First-principles data

(112̄0) trigonal niobium vanadium carbide NbVC surface in P3m1, 7.5-Å-thick slab / WC / density of states N(E) averaged over approximately E_F ± 0.2 eV 0.756 states/eV per atom
trigonal indium gallium antimonide InGaSb₂ in P3m1 / PET-OMat-S+D3(BJ) (machine-learned potential) / softest optical mode frequency at q = 0 (negative if unstable) 26.41 1/cm
cubic TeS₃ in Im3̄m / rSCAN / density of states N(E) averaged over approximately E_F ± 0.4 eV 0.595 states/eV per atom
trigonal Ge₂Sc₂Te₅ in P3̄m1 / rVV10 / length of lattice vector a 4.235 Å / c-axis length 17.25 Å